- a-SiO₂ with OH coverage of 4.1 nm⁻², F atom (in FN; bonded to N; accepting an H bond from O) of reacted NF3 (split into FNO (with O from the slab, with no bond to the surface) and 2 × F (on Si)), surface coverage 0.69 nm⁻²: HSE06 ΔSCF on r2SCAN+rVV10 geometries (remark: its lab check passed, but had no case like this; one small patch, and a learned potential made the glass; the surface is metastable, as it has a lower form; other products may be lower; less sure, as electrons probably drifted into a level that the hole pulls down) F 1s XPS binding energy referred to the vacuum level of the surface before adsorption and calibrated to a single measured peak 690.54 eV
- β-Si3N4(0001) with 6.0 F and 6.0 NH per nm², surface F atom (bonded to Si; level with the surface's top heavy atom; one of 9 alike): r2SCAN ΔSCF on r2SCAN+rVV10 geometries (remark: its lab check passed, but had no case like this) vacuum-referenced F 1s core-level binding energy calibrated against one experimental peak 691.83 eV
- bare α-Al2O3(0001), F atom (in C2H6FSi; bonded to Si, and to Al of the surface) of reacted SiMe3F (split into C2H6FSi (on Al and O) and CH3 (on Al)), coverage 0.73 per nm²: HSE06 ΔSCF on r2SCAN+rVV10 geometries (remark: its lab check passed, but had no case like this; other products may be lower) F 1s XPS binding energy referred to the vacuum level of the surface before adsorption and calibrated to a single measured peak 692.67 eV
- clean Ru(0001), F atom (bonded to W; F-W 1.86 Å) of intact adsorbed WF6, surface coverage 0.99 nm⁻²: RPBE ΔSCF on r2SCAN+rVV10 geometries (remark: its lab check passed, but had no case like this) F 1s core-level binding energy (CLBE, Fermi-level reference, aligned to one measured peak) 683.89 eV
- O-covered Mo(110) (0.50 ML, threefold sites, 2×1), F atom (in F4Mo; bonded to Mo, and to Mo of the surface) of reacted MoF6 (split into F4Mo (on Mo and O) and 2 × F (on Mo)), surface coverage 0.89 nm⁻²: PBEsol ΔSCF on r2SCAN+rVV10 geometries (remark: its lab check passed, but had no case like this; other products may be lower) F 1s core-level binding energy (CLBE, Fermi-level reference, aligned to one measured peak) 684.22 eV
- H–Si(111) (one Si–H bond per top-layer atom), F atom (in C5H3F6O2; bonded to C; one of 6 alike) of reacted hexafluoroacetylacetone (enol) (turned into C5H3F6O2 (with H from the slab, on Si)), surface coverage 0.87 nm⁻²: HSE06 ΔSCF on r2SCAN+rVV10 geometries (remark: its lab check passed, but had no case like this; other products may be lower) F 1s XPS binding energy referred to the vacuum level of the surface before adsorption and calibrated to a single measured peak 692.80 eV
- surface-fluorinated (-111)-oriented monoclinic HfO₂ (fluorine areal density 18.3 nm⁻²), F atom (bonded to 2 Hf of the surface) of reacted F2 (split into 2 × F (on Hf)), surface coverage 0.76 nm⁻²: HSE06 ΔSCF on r2SCAN+rVV10 geometries (remark: its lab check passed, but had no case like this; the surface is metastable, as it has a lower form; other products may be lower) F 1s XPS binding energy referred to the vacuum level of the surface before adsorption and calibrated to a single measured peak 692.73 eV
- clean (110) surface of RuAl, F atom (bonded to C; one of 6 alike) of intact adsorbed hexafluorobutadiene, surface coverage 1.00 nm⁻²: r2SCAN ΔSCF on r2SCAN+rVV10 geometries (remark: its lab check passed, but had no case like this; at best metastable, as a reacted form is lower) F 1s core-level binding energy (CLBE, Fermi-level reference, aligned to one measured peak) 685.94 eV